Relaxed structures from a DFT study of interstitial As in HfZrO4 (P21)

They can include metastable forms and reference structures, such as a clean host or a free molecule. Learned potentials proposed many of the starting structures, and made any amorphous part.

A periodic cell (AsHf16O64Zr16, charge +4, net moment 1 μB), relaxed in HSE06:
97
Lattice="-0.0046 0 10.5321 10.0993 0 5.2652 -0.0023 10.1551 5.266" pbc="T T T"
O 2.156 0.7 2.065
Zr 1.13 2.587 2.486
Zr 3.948 0.014 2.888
O 2.864 3.253 3.332
O 0.074 6.395 3.8
O 0.173 1.284 3.882
O 5.238 1.291 3.896
O 0.201 3.858 3.965
O 7.863 0.789 4.528
O 2.869 0.715 4.651
Hf 3.838 2.509 5.088
Hf 1.139 5.132 5.326
Hf 6.261 0.021 5.469
O 2.17 3.313 5.919
O 7.266 3.298 5.963
O 2.196 8.405 6.1
O 4.867 6.355 6.426
As 1.04 9.909 6.376
O 4.895 1.294 6.493
O 9.905 1.14 6.559
O 4.886 3.797 6.646
O 2.314 5.744 6.957
O 7.331 5.968 6.979
O 7.219 0.73 7.238
O 2.231 0.77 7.354
O 0.179 8.921 7.463
Zr 1.131 2.666 7.63
Zr 6.3 2.563 7.724
Zr 6.201 7.614 7.731
Zr 1.438 7.255 7.947
Zr 4.133 0.087 8.028
Zr 3.924 5.01 8.024
Zr 8.888 5.078 7.98
O 2.823 3.327 8.614
O 7.95 3.295 8.588
O 7.882 8.314 8.679
O 2.869 8.449 8.683
O 0.069 1.32 8.952
O 0.049 6.317 9.107
O 5.182 6.333 9.088
O 5.323 1.317 9.153
O 0.161 3.794 9.214
O 5.213 3.809 9.286
O 5.269 8.896 9.34
O 2.642 6.005 9.537
O 7.807 5.757 9.668
O 3.011 0.732 9.8
O 7.826 0.855 9.904
O 9.99 9.017 10.058
Hf 3.887 7.63 10.347
Hf 3.837 2.531 10.354
Hf 8.948 2.567 10.362
Hf 8.734 7.428 10.428
Hf 1.145 4.99 10.585
Hf 6.184 5.033 10.664
Hf 6.161 0.053 10.753
Hf 1.188 10.099 10.852
O 2.131 3.19 11.193
O 7.251 3.335 11.267
O 2.223 8.259 11.287
O 7.291 8.455 11.336
O 9.924 1.288 11.712
O 4.844 6.325 11.715
O 10.002 6.41 11.729
O 4.794 1.286 11.788
O 9.89 3.88 11.836
O 4.856 3.803 11.903
O 4.89 8.872 11.949
O 2.279 5.586 12.227
O 7.312 5.952 12.258
O 7.133 0.802 12.462
O 0.319 9.068 12.753
Zr 6.207 2.572 12.998
Zr 1.422 7.223 12.977
Zr 6.217 7.596 12.989
Zr 3.923 5.015 13.305
Zr 8.849 5.067 13.255
Zr 8.794 10.143 13.617
O 7.901 3.284 13.873
O 2.791 8.506 13.912
O 7.82 8.325 13.976
O 5.162 6.355 14.374
Hf 1.401 9.968 14.351
O 5.198 3.813 14.557
O 5.212 8.901 14.612
O 2.649 6.067 14.776
O 7.763 5.769 14.919
O 9.912 8.961 15.249
Hf 8.919 2.506 15.582
Hf 3.869 7.65 15.639
Hf 8.699 7.434 15.694
Hf 6.178 5.035 15.933
O 7.353 8.564 16.685
O 9.998 6.359 16.969
O 9.877 3.778 17.121
O 4.866 8.88 17.23
Zr 8.667 10.097 18.605

A periodic cell (AsHf16O64Zr16, charge +3), relaxed in HSE06 with forces of up to 0.32 eV/Å left:
97
Lattice="-0.0046 0 10.5321 10.0993 0 5.2652 -0.0023 10.1551 5.266" pbc="T T T"
As 0.967 0.021 1.005
O 2.056 0.656 2.176
Zr 1.135 2.645 2.575
Zr 3.945 0.006 2.898
O 2.882 3.27 3.368
O 0.12 6.273 3.81
O 0.173 1.286 3.923
O 5.266 1.297 3.913
O 0.181 3.818 4.068
O 7.961 0.72 4.575
O 2.896 0.731 4.659
Hf 3.875 2.562 5.107
Hf 6.287 0 5.433
Hf 1.149 5.128 5.414
O 2.175 3.299 5.964
O 7.266 3.297 5.973
O 2.175 8.356 6.041
O 4.908 1.317 6.49
O 4.815 6.375 6.466
O 9.828 1.294 6.657
O 4.86 3.833 6.659
O 7.17 0.704 7.239
O 2.147 5.748 7.19
O 7.186 5.806 7.176
O 2.224 0.695 7.361
Zr 6.262 2.621 7.721
Zr 1.145 2.672 7.669
Zr 6.176 7.608 7.73
Zr 1.242 7.522 7.842
Zr 4.213 0.083 8.008
Zr 8.86 5.035 8.029
Zr 3.868 5.073 8.069
Zr 8.79 0.044 8.26
O 7.955 3.224 8.623
O 2.856 3.255 8.635
O 7.828 8.344 8.628
O 2.886 8.356 8.647
O 0.126 1.28 8.958
O 0.149 6.313 9.13
O 5.203 6.362 9.131
O 5.393 1.346 9.169
O 0.175 3.784 9.289
O 5.23 3.846 9.302
O 5.231 8.911 9.338
O 0.162 8.874 9.433
O 2.826 5.824 9.8
O 7.866 5.788 9.797
O 3.179 0.692 9.877
O 7.905 0.728 9.953
Hf 8.843 7.522 10.325
Hf 3.889 2.582 10.389
Hf 8.925 2.554 10.418
Hf 3.865 7.608 10.379
Hf 1.178 4.999 10.663
Hf 6.188 5.08 10.705
Hf 1.17 10.124 10.713
Hf 6.159 0.034 10.763
O 2.157 3.183 11.26
O 7.207 3.286 11.257
O 2.185 8.301 11.259
O 7.288 8.367 11.275
O 9.961 1.284 11.731
O 9.91 6.414 11.737
O 4.802 1.31 11.837
O 4.837 6.358 11.767
O 4.837 3.842 11.934
O 9.87 3.868 11.914
O 4.925 8.882 11.936
O 9.994 8.96 12.184
O 2.153 5.697 12.42
O 7.211 5.815 12.438
O 7.15 0.774 12.489
Zr 1.14 7.418 12.907
Zr 6.194 2.6 13.013
Zr 6.253 7.591 13.012
Zr 3.879 5.097 13.348
Zr 8.875 5.1 13.342
O 2.793 8.453 13.846
O 7.907 3.282 13.9
O 7.907 8.343 13.924
O 5.2 6.379 14.404
Hf 1.589 10.011 14.412
O 5.219 3.845 14.578
O 0.074 8.744 14.559
O 5.24 8.915 14.581
O 2.787 5.917 15.037
O 7.863 5.846 15.074
Hf 8.903 2.527 15.597
Hf 8.886 7.612 15.659
Hf 3.834 7.651 15.656
Hf 6.195 5.105 15.957
O 7.25 8.422 16.566
O 9.897 6.304 16.97
O 9.902 3.796 17.196
O 4.845 8.912 17.228
O 9.945 8.871 17.277
Zr 8.755 10.099 18.527

A periodic cell (AsHf16O64Zr16, charge +4, net moment 1 μB), relaxed in DD-RSH-CAM with forces of up to 0.21 eV/Å left:
97
Lattice="-0.0046 0 10.5321 10.0993 0 5.2652 -0.0023 10.1551 5.266" pbc="T T T"
O 2.161 0.7 2.061
Zr 1.13 2.577 2.494
O 2.842 3.276 3.349
O 0.061 6.385 3.786
O 0.147 1.29 3.86
O 5.219 1.282 3.877
O 0.187 3.853 3.978
O 7.844 0.8 4.511
O 2.85 0.731 4.643
Hf 3.836 2.498 5.088
Hf 1.15 5.123 5.325
Hf 6.266 0.001 5.472
O 2.19 3.329 5.941
O 7.285 3.317 5.981
O 2.209 8.43 6.118
O 4.894 6.345 6.404
As 1.044 9.908 6.387
O 9.929 1.133 6.541
O 4.9 1.277 6.484
O 4.906 3.788 6.664
O 2.341 5.777 6.937
O 7.364 5.994 6.95
O 7.245 0.753 7.221
O 2.229 0.768 7.354
O 0.195 8.931 7.475
Zr 1.13 2.659 7.633
Zr 6.304 2.547 7.728
Zr 6.209 7.596 7.734
Zr 1.438 7.25 7.946
Zr 4.126 0.072 8.026
Zr 3.917 4.996 8.014
Zr 8.884 5.07 7.976
Zr 3.938 10.147 8.154
O 7.924 3.322 8.605
O 2.8 3.351 8.629
O 7.857 8.338 8.705
O 2.85 8.455 8.701
O 0.049 1.315 8.932
O 5.313 1.304 9.135
O 0.037 6.31 9.09
O 5.161 6.323 9.062
O 0.146 3.783 9.229
O 5.195 3.801 9.302
O 5.248 8.885 9.361
O 2.626 6.015 9.521
O 7.783 5.785 9.64
O 2.995 0.753 9.776
O 7.814 0.868 9.886
O 9.994 9.012 10.078
Hf 3.879 7.612 10.348
Hf 3.836 2.519 10.355
Hf 8.947 2.561 10.365
Hf 8.733 7.421 10.431
Hf 1.155 4.977 10.584
Hf 6.195 5.02 10.656
Hf 6.168 0.038 10.75
Hf 1.191 10.087 10.855
O 2.151 3.205 11.214
O 7.27 3.355 11.286
O 2.237 8.272 11.304
O 7.311 8.467 11.357
O 9.947 1.297 11.692
O 4.872 6.314 11.694
O 10.021 6.407 11.712
O 4.806 1.273 11.773
O 4.874 3.794 11.923
O 9.905 3.879 11.851
O 4.912 8.858 11.972
O 2.305 5.618 12.206
O 7.346 5.975 12.232
O 7.154 0.824 12.441
O 0.311 9.066 12.762
Zr 6.209 2.56 13.003
Zr 1.419 7.22 12.981
Zr 6.229 7.579 12.993
Zr 3.918 5.002 13.297
Zr 8.843 5.057 13.254
Zr 8.789 10.136 13.616
O 7.88 3.304 13.892
O 2.774 8.512 13.924
O 7.796 8.349 14.001
O 5.141 6.347 14.348
Hf 1.387 9.969 14.352
O 5.185 3.804 14.57
O 5.187 8.894 14.633
O 2.634 6.077 14.76
O 7.74 5.797 14.891
O 9.9 8.963 15.257
Hf 8.914 2.495 15.586
Hf 3.861 7.633 15.642
Hf 8.697 7.428 15.699
Hf 6.188 5.022 15.925
O 7.372 8.579 16.708
O 10.017 6.352 16.955
O 9.894 3.771 17.138
O 4.884 8.869 17.253
Zr 8.655 10.088 18.602

A periodic cell (AsHf16O64Zr16, charge +3), relaxed in DD-RSH-CAM with forces of up to 0.24 eV/Å left:
97
Lattice="-0.0046 0 10.5321 10.0993 0 5.2652 -0.0023 10.1551 5.266" pbc="T T T"
As 0.978 0.024 1.023
O 2.072 0.677 2.172
Zr 1.134 2.642 2.588
O 2.862 3.294 3.389
O 0.106 6.26 3.786
O 0.156 1.281 3.905
O 5.25 1.288 3.897
O 0.169 3.809 4.08
O 7.94 0.739 4.557
O 2.881 0.746 4.651
Hf 3.87 2.548 5.111
Hf 1.155 5.12 5.409
O 2.189 3.311 5.985
O 7.282 3.317 5.991
O 2.2 8.369 6.054
O 4.835 6.364 6.448
O 4.915 1.3 6.482
O 9.845 1.292 6.647
O 4.878 3.822 6.676
O 7.199 0.733 7.22
O 2.171 5.768 7.168
O 7.212 5.835 7.151
O 2.226 0.698 7.37
Zr 6.265 2.601 7.725
Zr 1.143 2.658 7.672
Zr 6.178 7.595 7.73
Zr 1.257 7.506 7.839
Zr 4.207 0.074 8.003
Zr 8.856 5.025 8.018
Zr 3.862 5.056 8.065
Zr 3.939 10.144 8.166
Zr 8.787 0.036 8.26
O 7.932 3.251 8.636
O 7.8 8.366 8.647
O 2.831 3.28 8.65
O 2.866 8.377 8.663
O 0.105 1.27 8.941
O 0.134 6.305 9.103
O 5.185 6.352 9.105
O 5.38 1.331 9.152
O 0.161 3.77 9.3
O 5.212 3.836 9.316
O 5.212 8.904 9.358
O 0.139 8.869 9.464
O 2.803 5.847 9.776
O 7.844 5.801 9.77
O 3.158 0.71 9.852
O 7.891 0.751 9.932
Hf 8.833 7.502 10.318
Hf 8.922 2.547 10.419
Hf 3.884 2.571 10.391
Hf 3.859 7.594 10.376
Hf 1.183 4.987 10.657
Hf 6.191 5.063 10.701
Hf 1.174 10.114 10.716
Hf 6.289 10.14 10.703
Hf 6.167 0.023 10.761
O 2.172 3.2 11.278
O 7.223 3.305 11.276
O 2.203 8.316 11.275
O 7.315 8.387 11.293
O 9.976 1.287 11.711
O 4.855 6.348 11.747
O 9.931 6.418 11.713
O 4.815 1.299 11.819
O 9.885 3.867 11.929
O 4.853 3.83 11.952
O 4.949 8.869 11.959
O 10.034 8.971 12.231
O 2.18 5.717 12.398
O 7.237 5.838 12.413
O 7.171 0.797 12.471
Zr 1.143 7.401 12.906
Zr 6.196 2.586 13.016
Zr 6.262 7.577 13.015
Zr 3.878 5.081 13.342
Zr 8.869 5.089 13.337
O 7.886 3.303 13.914
O 7.883 8.365 13.942
O 2.773 8.466 13.861
O 5.187 6.369 14.379
Hf 1.562 10.008 14.418
O 5.206 3.833 14.59
O 0.057 8.732 14.579
O 5.215 8.909 14.6
O 2.774 5.93 15.015
O 7.844 5.865 15.051
Hf 8.891 2.518 15.599
Hf 3.829 7.636 15.662
Hf 8.88 7.601 15.662
Hf 6.201 5.092 15.951
O 7.276 8.45 16.588
O 9.919 6.301 16.947
O 9.919 3.793 17.213
O 4.866 8.906 17.249
O 9.968 8.874 17.305
Zr 8.744 10.081 18.526

A periodic cell (AsHf16O64Zr16, charge +3), relaxed in r2SCAN with forces of up to 0.60 eV/Å left:
97
Lattice="-0.0046 0 10.5321 10.0993 0 5.2652 -0.0023 10.1551 5.266" pbc="T T T"
As 0.959 0.023 0.987
O 2.048 0.655 2.183
Zr 1.141 2.651 2.577
Zr 3.942 0.016 2.896
O 2.908 3.25 3.365
O 0.118 6.269 3.821
O 0.178 1.283 3.935
O 5.271 1.3 3.926
O 0.192 3.817 4.076
O 7.957 0.726 4.587
O 2.891 0.736 4.672
Hf 3.879 2.566 5.111
Hf 6.286 0.006 5.431
Hf 1.142 5.134 5.415
O 2.182 3.302 5.954
O 7.276 3.304 5.963
O 2.185 8.338 6.025
O 4.904 1.321 6.481
O 4.805 6.376 6.461
O 4.858 3.838 6.645
O 9.81 1.301 6.653
O 7.151 0.689 7.24
O 2.126 5.725 7.191
O 7.167 5.793 7.175
O 2.207 0.673 7.365
Zr 6.264 2.627 7.719
Zr 1.148 2.672 7.67
Zr 6.174 7.615 7.729
Zr 1.244 7.524 7.843
Zr 4.215 0.093 8.006
Zr 8.858 5.035 8.025
Zr 3.865 5.077 8.068
Zr 8.785 0.046 8.266
O 2.878 3.237 8.631
O 7.975 3.202 8.622
O 2.905 8.344 8.645
O 7.846 8.325 8.625
O 0.129 1.28 8.974
O 0.149 6.315 9.143
O 5.204 6.365 9.142
O 5.398 1.35 9.187
O 0.186 3.784 9.294
O 5.242 3.849 9.304
O 5.242 8.914 9.344
O 0.173 8.872 9.447
O 2.812 5.834 9.806
O 7.856 5.79 9.803
O 3.169 0.707 9.881
O 7.899 0.734 9.967
Hf 8.841 7.52 10.324
Hf 3.894 2.591 10.388
Hf 8.93 2.558 10.418
Hf 3.87 7.613 10.377
Hf 1.17 5.003 10.659
Hf 6.181 5.084 10.702
Hf 1.175 10.129 10.717
Hf 6.155 0.039 10.763
O 2.165 3.186 11.247
O 7.216 3.291 11.245
O 2.198 8.303 11.26
O 7.297 8.376 11.266
O 9.952 1.281 11.729
O 9.898 6.414 11.73
O 4.793 1.315 11.828
O 4.824 6.36 11.758
O 4.838 3.845 11.919
O 9.868 3.867 11.899
O 4.92 8.884 11.924
O 9.982 8.953 12.185
O 2.135 5.672 12.42
O 7.193 5.8 12.433
O 7.129 0.76 12.492
Zr 1.137 7.411 12.909
Zr 6.195 2.604 13.01
Zr 6.255 7.596 13.011
Zr 3.879 5.099 13.346
Zr 8.875 5.105 13.339
O 7.926 3.267 13.895
O 7.924 8.327 13.925
O 2.8 8.456 13.854
O 5.2 6.383 14.413
Hf 1.583 10.016 14.429
O 5.231 3.847 14.583
O 0.084 8.738 14.573
O 5.246 8.917 14.586
O 2.778 5.922 15.04
O 7.852 5.851 15.081
Hf 8.904 2.534 15.595
Hf 8.889 7.615 15.663
Hf 3.838 7.653 15.658
Hf 6.189 5.11 15.955
O 7.263 8.433 16.559
O 9.883 6.302 16.961
O 9.903 3.798 17.18
O 4.843 8.917 17.212
O 9.952 8.871 17.275
Zr 8.755 10.101 18.531

A periodic cell (AsHf16O64Zr16, charge +4, atomic moments summing to 0.8 μB), relaxed in r2SCAN with forces of up to 0.30 eV/Å left:
97
Lattice="-0.0046 0 10.5321 10.0993 0 5.2652 -0.0023 10.1551 5.266" pbc="T T T"
O 2.199 0.675 1.856
Zr 1.422 2.475 2.461
Zr 3.898 0.002 2.801
O 2.982 3.328 3.332
O 5.229 1.268 3.847
O 0.206 6.419 3.974
O 0.181 3.821 4.088
O 2.731 0.958 4.388
O 2.835 5.882 4.54
Hf 3.937 2.597 5.045
Hf 6.219 0.039 5.422
Hf 1.141 5.107 5.435
O 0.167 1.333 5.811
O 2.273 3.399 5.878
O 7.1 3.286 5.989
O 2.302 8.292 6.123
O 4.87 1.287 6.445
O 4.868 6.349 6.506
O 4.773 3.861 6.628
Hf 8.69 2.352 6.725
O 2.256 0.695 7.087
O 7.289 0.892 7.141
O 2.123 5.812 7.209
O 7.248 5.844 7.185
Zr 1.302 2.53 7.448
Zr 5.963 2.631 7.771
Zr 1.21 7.62 7.82
Zr 6.174 7.555 7.769
Zr 3.793 5.107 8.075
Zr 8.956 5.208 8.167
O 9.763 1.458 8.324
O 7.87 3.302 8.452
O 2.9 3.251 8.555
O 7.803 8.257 8.833
O 2.78 8.496 8.823
O 5.207 1.259 9.129
O 0.21 3.689 9.239
O 0.215 6.323 9.221
O 5.21 6.341 9.161
O 5.207 3.84 9.313
O 0.099 8.905 9.363
O 5.242 8.894 9.375
O 2.794 0.848 9.739
O 7.858 0.648 9.782
O 2.819 5.844 9.843
O 7.917 5.858 9.892
Hf 8.902 2.483 10.211
Hf 3.836 2.567 10.331
Hf 3.919 7.58 10.396
Hf 8.961 7.678 10.47
Hf 1.395 9.972 10.634
Hf 6.2 0.021 10.714
Hf 1.168 5.047 10.746
Hf 6.254 5.054 10.707
O 0.1 1.38 11.03
O 7.229 3.26 11.134
O 2.231 3.328 11.257
O 2.339 8.308 11.404
O 7.449 8.611 11.543
O 4.809 1.281 11.715
O 4.881 6.355 11.764
O 9.881 6.398 11.823
O 4.85 3.834 11.888
O 9.914 3.818 11.902
O 4.927 8.899 11.942
O 10.027 8.932 11.985
O 7.206 0.826 12.377
O 2.171 5.806 12.458
O 7.209 5.774 12.469
Zr 6.144 2.563 12.909
Zr 6.166 7.558 13.02
Zr 1.244 7.61 13.076
Zr 3.883 5.117 13.332
Zr 8.961 5.13 13.313
Zr 8.668 9.767 13.339
Zr 3.873 10.142 13.341
O 9.921 1.299 13.614
O 7.943 3.24 13.725
O 7.833 8.105 14.097
O 2.792 8.485 14.077
O 5.237 6.346 14.439
O 5.305 3.828 14.55
O 0.101 8.949 14.606
O 5.261 8.868 14.619
As 9.048 2.294 14.713
O 7.883 0.766 14.964
O 7.955 5.734 15.148
Hf 8.954 7.535 15.746
Hf 3.916 7.579 15.663
Hf 1.364 9.961 15.902
Hf 6.251 5.076 15.974
O 7.452 8.542 16.769
O 9.918 6.332 17.109
O 4.907 8.876 17.227
O 10.048 8.856 17.209
O 10.018 3.859 17.365
Zr 8.652 9.792 18.375
